With PBEsol, we obtain for SnGeTe$_2$ (Cm) (under +3.6% shear between [001] and [010]) an avg. NN distance r$_{NN}$ of 2.918 angstrom and a shortest Sn–X distance (X in the first shell) of 3.028 angstrom.
Calculations on face-centered cubic Ag with PBEsol (remark: doubtful) yield an avg. NN distance r$_{NN}$ of 2.866 angstrom and an avg. NN distance at the Ag site (12 neighbors) of 2.866 angstrom.